Calculated properties

MnFePtNi [Pmmm] by TPSS (remark: not the ground state; doubtful: it includes the strain energy of another functional's geometry) -> formation energy -0.1 eV per atom
C₇GeSi₆ [R3m, #160], uniaxial strain ∥ [112̄0]: +1% by HSE06+D3(BJ) -> calculated band gap 2.5 eV
C₂Ge₂Si₃Ta [P3m1, #156] by rev-vdW-DF2 -> formation energy 0.1 eV per atom
ordered NbSSe₀.₅Te₀.₅ [P3m1, #156] by DFT-PBE (remark: doubtful: it includes the strain energy of another functional's geometry) -> formation energy -0.8 eV per atom
zinc blende beryllium selenide, uniaxial strain ∥ [110]: +2% by HSE06@PBE -> calculated band gap 3.3 eV [experimental value: unstrained BeSe (F-43m): band gap 4.2 eV]
zirconium molybdate (ZrMo₂O₈), freestanding sheet, in-plane strain: +2%, biaxial by DFT-PBE -> energy relative to the unstrained cell 4.925 meV/atom, mean in-plane stress, positive in tension 1.586 N/m
Pt2Ge [P63/mmc], on the lattice of Ni2Ge by DFT-PBE -> mean distance to the nearest neighbour 2.401 Å, mean distance from the Pt site to its first shell of neighbours 2.597 Å
In4Sb3I3 [P2/m], -1.5% biaxial strain in the (001) plane by DFT-r2SCAN (remark: doubtful: it includes the strain energy of another functional's geometry) -> energy relative to the unstrained cell 9.416 meV/atom
CN₅Nb₃Ta₃ [Cm, #8], (001)-plane biaxial strain: +1.6%, cell clamped out of plane by DFT-PBEsol -> density of states within about 0.4 eV of the Fermi level 0.284 states/eV per atom, energy relative to the unstrained cell 13.08 meV/atom, mean in-plane stress, positive in tension 12.27 GPa
ordered Hf₀.₅Zr₀.₅Sn₀.₅Ge₀.₅O₄ [Pm, #6], uniaxial strain ∥ [001]: -1% by DFT-PBEsol -> calculated band gap 2.1 eV
Gd₃Pt₃Tb₂ [P6₃/mcm, #193] by PBE+U (remark: 4f levels left out) -> calculated gap between filled and empty bands at the mesh's k-points, which can be wider than the band gap (0 if under 0.1 eV) 0.00 eV
Pb₃SSe₂SnTe [Pmm2, #25] by RPBE (remark: doubtful: it includes the strain energy of another functional's geometry) -> formation energy -0.4 eV per atom
BiCu₆In [Pmm2, #25], +2.4% (001) biaxial strain by DFT-PBE -> density of states within about 0.2 eV of the Fermi level 0.300 states/eV per atom, energy relative to the unstrained cell 5.473 meV/atom, mean in-plane stress, positive in tension 2.338 GPa
NbO₄Zr [Pc, #7] by MACE-MPA-0 (machine-learned potential) -> formation energy -3.0 eV per atom
HfTaTe₄, freestanding sheet, in-plane strain: +3%, biaxial by DFT (LDA) -> calculated band gap 0.0 eV
B₄MnNb [Pmmm, #47] by MACE-MPA-0 (machine-learned potential) -> volume 9 Å³ per atom